TiZn3, (0001) film, about 8 Å thick, with Pt for the outermost Zn; SCAN+rVV10; calculated E_gap 0.00 eV
pyrochlore-type scandium pyrosilicate; HSE06+BSE; ground-state direct-exciton binding energy 0.792 eV; E_opt (first bright exciton) 5.063 eV; reflectance at 589 nm 12.12 %; index of refraction at 589 nm 2.068; vs measured: Sc2Si2O7 (C2/m): refractive index 1.803 (at 589 nm, greatest principal value)
V3Mo2Rh [P4/mmm], neutral Mo vacancy (Vac(Mo)), 24-atom supercell, referenced to the pure elements; DFT (r2SCAN) (remark: doubtful); defect formation energy 3.21 eV
Pt2FeNi2Si2 [C2/m]; DFT (PBEsol); bulk modulus B_0 209 GPa
Ge3SiC [Cm]; TM; average DOS within approximately ±0.4 eV of the Fermi level 0.063 states/eV per atom
NiAs-type AlAs [P63/mmc], Na substituting for Al, 2.78% Na; DFT (PBEsol); average DOS within approximately ±0.4 eV of the Fermi level 0.288 states/eV per atom
Th2S3-type titanium sesquioxide; evGW0@r²SCAN; calculated maximum gap around the Fermi energy 1.696 eV; calculated electronic gap between occupied and empty levels 0.781 eV; vs measured: Ti2O3 (phase not stated): band gap 0.2 eV (semiconducting phase below 390 K)
La3Pt2NiSn3 [P-62m]; DFT (PBEsol); cell volume per atom 22.6 A^3/atom
HfTiGe2O8 [P2]; SCAN+rVV10; calculated maximum gap around the Fermi energy 3.082 eV; calculated electronic gap between occupied and empty levels 3.082 eV
ZrNi2In5 [I4/mmm]; DFT (r2SCAN); cell volume per atom 18.7 A^3/atom
LaY2ScP4 [P2/m], P-site Si (SiP) (next to 1 La, 2 Sc and 3 Y), site fraction 1/16; hybrid DFT (HSE06); substitution energy 2.88 eV
(11-20) Mo2AlC surface [R3m], thickness t = 4.5 Å; r²SCAN+SOC; γ_surf 2.56 J m-2
BeCd3Te4 [I-42m]; DFT (r2SCAN); unit-cell parameter a 6.335 Å; unit cell dimension c 12.58 Å
HfGeN2O [Cc]; SG4; hole eff. mass (directional harmonic avg.) 2.979 m₀
(100) Cu5Ge surface [Cmmm], thickness t = 5.5 Å; DFT (PBEsol) (remark: doubtful); average DOS within approximately ±0.2 eV of the Fermi level 0.462 states/eV per atom
BeAg2SnS4 [I-42m]; PET-OMat-S (machine-learned potential); modulus of rigidity (Hill average) 23.66 GPa; Young's modulus E in the Hill approximation 62.65 GPa; c11 74.43 GPa; c12 50.70 GPa; c13 48.38 GPa; c33 92.03 GPa